Computed values

Formula & Case & Method & Remark & Co 2p3/2 relative binding energy (substrate line set to zero) [eV] \\
\hline
bare Co(0001) surface & surface Co atom (bonded to 9 Co, and to Cl of the adsorbate; level with the adsorbate-free surface's top heavy atom; one of 6 alike) beside reacted SOCl2 (split into S (on Co), O (on Co) and 2 × Cl (on Co)), surface coverage 1.19 nm⁻² & RPBE ΔSCF on r²SCAN+rVV10 geometries & other products may be lower; about the mean of a spin-split line & -0.18 \\